First-principles data

Q: What does r²SCAN give for tetragonal Fe5W [P4/mmm]?
A: The nearest-neighbour Fe–Fe distance is 2.47 Å and the shortest W–Fe bond length is 2.58 Å.

Task: estimate the r²SCAN result for Sr2PdAmO6 [P21/c].
Answer: 2p-projected electron count per O site in the occupied bands 4.9 and EF-referenced center of mass of the occupied O 2p partial DOS -3.46 eV

Q: What does r²SCAN give for triclinic Cu2Mg7O9 [P-1]?
A: The 3d-projected electron count per Cu site in the occupied bands is 9.3, the occupied Cu 3d band centre relative to the VBM is -2.34 eV, the 2p-projected electron count per O site in the occupied bands is 5.4 and the occupied O 2p band centre relative to the VBM is -3.40 eV.

Task: estimate the r2SCAN+rVV10 result for CH6CaN2O10Re2 [P-1].
Answer: bulk modulus 22 GPa

Q: What does r²SCAN give for cubic CuGaHfPt [F-43m]?
A: The shortest Hf–Cu bond length is 2.73 Å, the shortest Hf–Pt bond length is 2.73 Å and the shortest Pt–Ga bond length is 2.73 Å.

Q: What does r²SCAN give for monoclinic Ac2ErO6Sc [P2_1/c] (remark: 4f levels left out)?
A: The ΔE_hull is 10 meV atom⁻¹, the density ρ is 8.57 g/cm^3 and the formation enthalpy with spin-orbit coupling is -3.789 eV per atom.

Q: What does r²SCAN give for tetragonal Al3Hf4Nb [P4/mmm]?
A: The ε″ (interband, 3 eV) is 20 and the ε″ (interband, 5 eV) is 7.3.

Q: What does r2SCAN+rVV10 give for tetragonal Cu2MoSe4 [P-42m]?
A: The bulk modulus is 28 GPa.

Q: What does r²SCAN give for the 121Sb Mössbauer spectrum of orthorhombic Gd3O7Sb [Cmcm]?
A: The Sb Mössbauer shift δ (w.r.t. InSb) is 8.03 mm/s, the quadrupole coupling eQV_zz at the Sb site is -5.86 mm/s, the electric field gradient Vzz at Sb is 13.4 ×10²¹ V/m² and the η of the EFG at Sb is 0.32.

Q: What does r²SCAN give for monoclinic Bi2Pd5 [C2/m]?
A: The bulk modulus is 125 GPa.

Task: estimate the r²SCAN result for orthorhombic PdTe [Imm2].
Answer: free-carrier plasma frequency 3.86 eV, RMS Fermi velocity 4.90 ×10⁵ m/s, ρ0λ product 17.3 ×10⁻¹⁶ Ω m², smallest intraband plasma frequency 2.79 eV, largest principal plasma frequency 4.58 eV and ρλ product along the best axis 12.8 ×10⁻¹⁶ Ω m²

Task: estimate the r²SCAN result for Y3Pt2Al9 [Immm].
Answer: ⟨q_Bader⟩(Y) 1.57 e, ⟨q_Bader⟩(Pt) -4.22 e and ⟨q_Bader⟩(Al) 0.41 e